Computed values

| Crystal | System | Method | Remark | Result |
|---|---|---|---|---|
| AlMe2Cl adsorbed on Si(111), with one Cl on each top Si atom | coverage 0.87 per nm², intact | ωB97M-V//r2SCAN+rVV10 | not checked against measurements | E_ads (vs. ½ [AlMe2Cl]2) 0.26 eV |
| single CH4 molecule on freestanding graphene with a pore formed by removing one six-carbon ring and substituting O for the 6 edge atoms | - | rev-vdW-DF2 on r2SCAN+rVV10 geometries | r2SCAN+rVV10 missed its lab check on the few such cases measured | physisorption energy (negative if bound) -0.144 eV |
| AlN(0001)-(2×2):H with N adatoms | reaction GaCH3(g) → GaCH3* (adsorption of a growth species), 1.00 nm² supercell | rev-vdW-DF2//r2SCAN+rVV10 | not checked against measurements; includes a rearrangement of the surface; other bonds change too | adsorption energy (negative values indicate binding) -1.62 eV |
| one H2 molecule on free-standing pristine hexagonal bilayer SiO2 | - | HSE06-D3(BJ) on r2SCAN+rVV10 geometries | r2SCAN+rVV10 missed its lab check on the few such cases measured | physisorption energy (negative if bound) -0.062 eV; adsorption energy in the well inside the pore (vs. free gas, negative if bound) -0.093 eV |
| atomic O adsorbate on the Al3Sc (111) facet terminated by both Al and Sc | O areal density 1.1 nm⁻², minimum-energy site | r2SCAN+rVV10 on rescaled rev-vdW-DF2 geometries | the same calculation in rev-vdW-DF2 missed its lab check on pure metals | ΔE_ads for H2O(g) + * → O* + H2(g) (negative if exothermic) -2.36 eV |
| AlMe3 adsorbed on GaN(0001), with OH on three in four of the top Ga atoms and H2O on the rest | coverage 0.95 × 10¹⁴ cm⁻², molecular state | RPBE-D3//r2SCAN+rVV10 | not checked against measurements; the slab has an unscreened polarization field; the surface is metastable, as it has a lower form; at best metastable, as a reacted form is lower in r2SCAN+rVV10 | ΔE_ads relative to ½ Al2(CH3)6(g) -0.55 eV |
| AlCl3-adsorbed hydroxylated anatase TiO2 (001) surface, 4.7 terminal OH groups/nm² | coverage 0.78 × 10¹⁴ cm⁻², molecular state | RPBE-D3//r2SCAN+rVV10 | not checked against measurements; the real surface's reconstruction is left out | adsorption energy with respect to 1/2 Al2Cl6(g) -1.40 eV |
| one H2O molecule on free-standing monolayer 1H-MoS2 with one S vacancy in the upper face | - | HSE06-D3(BJ) on r2SCAN+rVV10 geometries | r2SCAN+rVV10 missed its lab check on the few such cases measured | adsorption energy (in its physisorption well on the upper side, negative if bound) -0.232 eV |
| hydrogen atom adsorbed on the (100) surface of palladium | H areal density 1.6 nm⁻², minimum-energy site | rev-vdW-DF2 | this method missed its lab check on pure metals | adsorption energy of H relative to ½ H2(g) (negative = exothermic) -0.47 eV |
| AlCl3/amorphous Al2O3 adsorption system with a bare substrate | coverage 0.90 × 10¹⁴ cm⁻², molecular state | ωB97M-V//r2SCAN+rVV10 | not checked against measurements; partly dissociated, with a bond stretched by over 18%; one small patch, and a learned potential made the glass; a bond of the surface opens | adsorption energy with respect to 1/2 Al2Cl6(g) -2.84 eV |
| AlMe3 adsorbed on chlorinated monoclinic HfO2(-111), with 2.3 terminal Cl and 6.9 bridging Cl per nm² | coverage 0.76 × 10¹⁴ cm⁻², molecular state | rev-vdW-DF2//r2SCAN+rVV10 | not checked against measurements | ΔE_ads relative to ½ Al2(CH3)6(g) -0.09 eV |
| atomic H on the Rh(111) surface | 1.8 H atoms/nm², most stable site | RPBE on rescaled rev-vdW-DF2 geometries | the same calculation in rev-vdW-DF2 missed its lab check on pure metals | adsorption energy of H relative to ½ H2(g) (negative = exothermic) -0.38 eV |
| atomic O on the ferromagnetic Co(0001) surface | 2.1 O atoms/nm², most stable site | rev-vdW-DF2 | this method missed its lab check on pure metals | ΔE_ads for H2O(g) + * → O* + H2(g) (negative if exothermic) -0.37 eV |